Calculated properties

With DFT-r2SCAN, we obtain for Al1 Si1 Zr2 [Amm2, #38] a lowest principal value of ρ<sub>e</sub>-ph at 300 K from the r2SCAN functional of 13.81 micro-ohm cm.
Calculations on a Lu2 N1 S1(10-13) slab [P6<sub>3</sub>/mmc, #194] with DFT-r2SCAN yield a surface formation energy of 1.31 J/m².
Calculations on pyrite-type iridium dioxide with Meep, on r2SCAN yield a polarization extinction ratio (PER) of the wire grid at 193 nm of 30.4 dB and a wire-grid polarizer transmittance at 193 nm of 26 %.
Calculations on Rh2 Sr5 [C2/c, #15] with DFT-r2SCAN yield a formation energy per atom of -0.20 eV atom⁻¹.